Calculated properties

* unsupported (011) nanosheet comprising 8 cationic layers of orthorhombic Pca21-HfO₂, polar axis [001], (1×2) surface cell of 74 Å² with 1 × (OH⁻ adsorbed on the P+ surface, H⁺ on the P− surface): r2SCAN on r2SCAN+rVV10 geometries (remark: not checked against measurements; sensitive to the arrangement of H) vacuum-level shift on going from the negatively to the positively polarised face -0.39 eV
* zinc blende AlAs (F-43m), Fe at an interstitial site, neutral defect with 2 unpaired electrons: r2SCAN + T-matrix (remark: not checked against measurements; leaves out scattering by the defect's spin or reorientation) lowest-lying phonon scattering resonance frequency, phase-shift derived, sharp or broad 4.4 THz
* Si₄O₅N₂/Si(001) interface, O atom (bonded to 2 Si at 1.59 to 1.66 Å with an angle of 149°; 2.7 Å from the defect's centre; 0.7 Å into the amorphous Si4O5N2 from the interface) at a regular Si-Si bond with added F (charge -1; 1.0 Å into the Si from the interface) in a stack: HSE06 ΔSCF (remark: atoms' shifts narrowly missed their lab check; one small model of the interface; atoms move off their sites; a bond of the stack has broken) O 1s CLS vs. mean BE inside defect-free a-Si₄O₅N₂ -1.74 eV
* β-Si3N4(0001) with 6.0 NH2 and 6.0 NH per nm², etch step (*N)TiF3 + HCl(g) → *NH + TiClF3(g) (HCl breaking the last Ti-N back bond; once the site has reacted with 2 HF; Ti in place of the reacting Si atom; the site also has a dative bond to *NH; the site also has a dative bond to *NH2), 1.50 nm² cell: rev-vdW-DF2//r2SCAN+rVV10 (remark: not checked against measurements; the reference surface relaxed to a lower form) E(separated products) − E(separated reactants) -0.45 eV, adsorbed product complex energy with respect to the isolated reactants -0.17 eV, desorption energy of the gas-phase product -0.27 eV
* In-Zn-O in the amorphous phase (In:Zn at. ratio 2:1), O atom (neighbours Zn at 2.04 Å (which has 4 O), In at 2.12 Å (5 O), In at 2.31 Å (5 O); 2.66 Å from the defect) at interstitial H (charge -1; as H on metal; nearest metals In at 1.9 Å, In at 2.0 Å, In at 2.2 Å, In at 3.0 Å and Zn at 3.3 Å): LAK on r2SCAN geometries (remark: such values missed their lab check; a learned potential made the glass; usually not the lowest form at this charge; includes a lasting rearrangement of the glass) ¹⁷O C_Q -3.22 MHz, η (EFG) 0.78
* clean GaAs(111)B-2×2, reaction As4(g) → As4* (adsorption of a growth species), 1.66 nm² cell: ωB97M-V//r2SCAN+rVV10 (remark: not checked against measurements) adsorption energy E_ads (negative if bound) -0.62 eV
* diamond cubic Si (Fd-3m), substitutional Co impurity, zero net charge, N↑ − N↓ = 1: HSE06 (partly with r2SCAN force constants) + T-matrix (remark: not checked against measurements; leaves out scattering by the defect's spin or reorientation; rough, as its electronic state depends on the k-points) lowest-lying phonon scattering resonance frequency, phase-shift derived, sharp or broad 2.1 THz
* hydroxylated (001) surface of anatase TiO₂ with 4.7 terminal OH groups per nm², C atom (in C7H18NSi, which has no bond to the surface; bonded to 2 H and 2 C; one of 2 alike) of reacted trimethyl(pyrrolidino)silane (turned into C7H18NSi (with H from the slab, with no bond to the surface)), coverage = 0.78/nm2: r2SCAN ΔSCF on r2SCAN+rVV10 geometries (remark: not checked against measurements; the real surface's full reconstruction is left out; other products may be lower) core-level C 1s binding-energy shift (relative to C bonded to 2 H and 2 C in gaseous SiMe3(NC4H8)) 0.53 eV, initial-state part of the C 1s shift (relative to C bonded to 2 H and 2 C in gaseous SiMe3(NC4H8)) 1.54 eV, final-state (screening) part of the C 1s shift (relative to C bonded to 2 H and 2 C in gaseous SiMe3(NC4H8)) -1.01 eV
* reactant complex of the gas-phase silylation Hf(N(CH3)2)4 + SiH2Cl2 → Hf(N(CH3)2)3(SiHCl2) + HN(CH3)2, in the singlet electronic state: PBE0-D3(BJ)//ωB97X-D3(BJ) (remark: not checked against measurements) 298 K enthalpy referenced to the isolated reactants -55.5 kJ mol⁻¹
* a single Sb adatom on bare TiC(100), unreacted with the surface: RPBE (remark: the same calculation in r2SCAN+rVV10 missed its lab check) −E_ads, relative to the free atom (positive for stable adsorption) 2.02 eV
* Cu(100) (clean surface), B atom (bonded to 3 Cl, and to 2 Cu of the surface) of intact adsorbed BCl3, coverage = 0.99/nm2: RPBE ΔSCF on r2SCAN+rVV10 geometries (remark: not checked against measurements) EB(B 1s) + Φ(adsorbate-free surface) − EB(B 1s of B bonded to 3 Cl in gas-phase BCl₃) -4.04 eV
* sapphire (Al₂O₃), substitutional Te impurity at the O site, net magnetization 1 μB (q = +3), 0 μB (q = +2), metastable geometry for q = +3: DD-r2SCAN (remark: one charge is never the lowest (negative U)) (+3/+2) level relative to the valence band maximum 3.11 eV, (+3/+2) level's depth below the conduction band minimum 7.04 eV
* CO on Ir(100), slab area 1.19 × 10⁻¹⁴ cm² per cell: RPBE//rev-vdW-DF2 average E_ads at 0.8 adsorbates/nm², negative for exothermic adsorption -1.87 eV, average E_ads at 3.4 adsorbates/nm², negative for exothermic adsorption -1.91 eV, average E_ads at 6.7 adsorbates/nm², negative for exothermic adsorption -1.92 eV, average E_ads at 8.4 adsorbates/nm², negative for exothermic adsorption -1.75 eV, average E_ads at 10.1 adsorbates/nm², negative for exothermic adsorption -1.64 eV, average E_ads at 11.8 adsorbates/nm², negative for exothermic adsorption -1.46 eV
* reaction SiH3N(CH3)2* → SiH2N(CH3)2* + H* on Si-terminated PtSi(011) (axes b < a < c) precovered with 3.8 N(CH3)2 per nm², slab area 1.58 × 10⁻¹⁴ cm² per cell: r2SCAN+rVV10//rev-vdW-DF2 (remark: the same calculation in rev-vdW-DF2 missed its lab check on clean surfaces' barriers) activation barrier relative to the adsorbed reactant 0.30 eV
* (101) surface of α-cristobalite SiO₂ bearing 2.4 trimethylsiloxy and 2.4 OH groups per square nanometer, Al atom (bonded to C and 2 Cl, and to O of the surface) of intact adsorbed AlMeCl2, coverage = 0.61/nm2: r2SCAN ΔSCF on r2SCAN+rVV10 geometries (remark: not checked against measurements; one of several forms of this termination) core-level Al 2p3/2 binding-energy shift (relative to Al bonded to C and 2 Cl in gaseous AlMeCl2) -2.13 eV, initial-state part of the Al 2p3/2 shift (relative to Al bonded to C and 2 Cl in gaseous AlMeCl2) -1.16 eV, final-state (screening) part of the Al 2p3/2 shift (relative to Al bonded to C and 2 Cl in gaseous AlMeCl2) -0.97 eV
* Cu substituting for Co at the coincidence interface of Si-terminated CoSi2(111) with bcc Ta(110), one solute atom per 1.22 nm², with Ta strained 0.5% and -1.5% to fit a 5:8 surface-cell match at 24.7° rotation: PBEsol (remark: not checked against measurements; an idealized interface, with no sites tried inside the Ta) ΔE_seg for the lowest-energy segregation site, bulk CoSi₂ substitutional reference (negative = attractive) -0.03 eV